Computed values

| formula | symmetry | theory | result |
|---|---|---|---|
| BaLa(BO3)2 | C2/c | r²SCAN | mean on site force constant (Ba) 62 N/m; mean on site force constant (La) 112 N/m; mean on site force constant (B) 536 N/m; mean on site force constant (O) 257 N/m |
| LaCuS2 | P21/c | r²SCAN | mean on site force constant (La) 123 N/m; mean on site force constant (Cu) 51 N/m; mean on site force constant (S) 106 N/m |
| GaWMoO6 | Pc | r2SCAN+U | mean on site force constant (Ga) 242 N/m; mean on site force constant (W) 502 N/m; mean on site force constant (Mo) 424 N/m; mean on site force constant (O) 236 N/m |
| CaSn2O5 | P-1 | r²SCAN | mean on site force constant (Ca) 160 N/m; mean on site force constant (Sn) 409 N/m; mean on site force constant (O) 209 N/m |
| PbZrS3 | Pnma | r²SCAN | mean on site force constant (Pb) 68 N/m; mean on site force constant (Zr) 154 N/m; mean on site force constant (S) 109 N/m |
| Sr2PtInO6 | P21/c | r²SCAN | mean on site force constant (Sr) 105 N/m; mean on site force constant (Pt) 662 N/m; mean on site force constant (In) 243 N/m; mean on site force constant (O) 161 N/m |
| orthorhombic CsPbBr3 | Pnma | r2SCAN+rVV10 | mean on site force constant (Cs) 21 N/m; mean on site force constant (Pb) 66 N/m; mean on site force constant (Br) 33 N/m |
| Na3FeO3 | P21/c | r2SCAN+U | mean on site force constant (Na) 64 N/m; mean on site force constant (Fe) 345 N/m; mean on site force constant (O) 165 N/m |
| CsTlBr4 | P212121 | r2SCAN+rVV10 | mean on site force constant (Cs) 19 N/m; mean on site force constant (Tl) 146 N/m; mean on site force constant (Br) 55 N/m |
| Cu2ScInO4 | P-3m1 | r²SCAN | mean on site force constant (Cu) 173 N/m; mean on site force constant (Sc) 218 N/m; mean on site force constant (In) 280 N/m; mean on site force constant (O) 217 N/m |
| Ba2MgB6O12 | R-3 | r²SCAN | mean on site force constant (Ba) 98 N/m; mean on site force constant (Mg) 140 N/m; mean on site force constant (B) 655 N/m; mean on site force constant (O) 397 N/m |
| Sr6GaRu2O12 | C2/m | r²SCAN | mean on site force constant (Sr) 108 N/m; mean on site force constant (Ga) 245 N/m; mean on site force constant (Ru) 532 N/m; mean on site force constant (O) 156 N/m |
| SrSc2Si3O10 | P21/m | r²SCAN | mean on site force constant (Sr) 100 N/m; mean on site force constant (Sc) 260 N/m; mean on site force constant (Si) 736 N/m; mean on site force constant (O) 312 N/m |
| Nb7Co6 | R-3m | r²SCAN | mean on site force constant (Nb) 159 N/m; mean on site force constant (Co) 152 N/m |
| TaS2 | R-3m | r2SCAN+rVV10 | mean on site force constant (Ta) 203 N/m; mean on site force constant (S) 170 N/m |
| Fe(SO4)F | C2/c | r2SCAN+U | mean on site force constant (Fe) 273 N/m; mean on site force constant (S) 1208 N/m; mean on site force constant (O) 374 N/m; mean on site force constant (F) 127 N/m |
| Cu3ZnCr8Se16 | R3m | r²SCAN | mean on site force constant (Cu) 84 N/m; mean on site force constant (Zn) 98 N/m; mean on site force constant (Cr) 150 N/m; mean on site force constant (Se) 132 N/m |
| AgCuZnSiTe4 | I-4 | r2SCAN+rVV10 | mean on site force constant (Ag) 67 N/m; mean on site force constant (Cu) 75 N/m; mean on site force constant (Zn) 72 N/m; mean on site force constant (Si) 165 N/m; mean on site force constant (Te) 128 N/m |
| Sr5Bi2Te2S6 | P-3m1 | r2SCAN+rVV10 | mean on site force constant (Sr) 85 N/m; mean on site force constant (Bi) 89 N/m; mean on site force constant (Te) 85 N/m; mean on site force constant (S) 75 N/m |
| Gd3CuSnS7 | P63 | r²SCAN | mean on site force constant (Gd) 110 N/m; mean on site force constant (Cu) 107 N/m; mean on site force constant (Sn) 242 N/m; mean on site force constant (S) 122 N/m |
| LaFe2SnO6 | P1 | r2SCAN+U | mean on site force constant (La) 185 N/m; mean on site force constant (Fe) 200 N/m; mean on site force constant (Sn) 384 N/m; mean on site force constant (O) 177 N/m |
| SrCaCdP2 | Cmc21 | r2SCAN+rVV10 | mean on site force constant (Sr) 68 N/m; mean on site force constant (Ca) 90 N/m; mean on site force constant (Cd) 94 N/m; mean on site force constant (P) 105 N/m |
| CsY(SeO3)Cl2 | P21/c | r2SCAN+rVV10 | mean on site force constant (Cs) 28 N/m; mean on site force constant (Y) 213 N/m; mean on site force constant (Se) 564 N/m; mean on site force constant (Cl) 50 N/m; mean on site force constant (O) 240 N/m |
| TlIn3S5 | C2/m | r²SCAN | mean on site force constant (Tl) 18 N/m; mean on site force constant (In) 125 N/m; mean on site force constant (S) 107 N/m |
| GaAlO2 | R-3m | r²SCAN | mean on site force constant (Ga) 103 N/m; mean on site force constant (Al) 354 N/m; mean on site force constant (O) 270 N/m |
| BiSc6O12 | R-3 | r²SCAN | mean on site force constant (Bi) 406 N/m; mean on site force constant (Sc) 175 N/m; mean on site force constant (O) 173 N/m |
| CdSnAsP | R3m | r2SCAN+rVV10 | mean on site force constant (Cd) 102 N/m; mean on site force constant (Sn) 155 N/m; mean on site force constant (As) 123 N/m; mean on site force constant (P) 163 N/m |
| PbZr3O8 | I-42m | r²SCAN | mean on site force constant (Pb) 357 N/m; mean on site force constant (Zr) 299 N/m; mean on site force constant (O) 201 N/m |
| Na3YBr6 | P21/c | r2SCAN+rVV10 | mean on site force constant (Na) 25 N/m; mean on site force constant (Y) 144 N/m; mean on site force constant (Br) 51 N/m |
| Ca2AlSbO6 | P21/c | r²SCAN | mean on site force constant (Ca) 134 N/m; mean on site force constant (Al) 262 N/m; mean on site force constant (Sb) 641 N/m; mean on site force constant (O) 221 N/m |
| Hf2Hg | I4/mmm | r²SCAN | mean on site force constant (Hf) 146 N/m; mean on site force constant (Hg) 69 N/m |
| YMgCrS4 | Imma | r²SCAN | mean on site force constant (Y) 161 N/m; mean on site force constant (Mg) 95 N/m; mean on site force constant (Cr) 149 N/m; mean on site force constant (S) 125 N/m |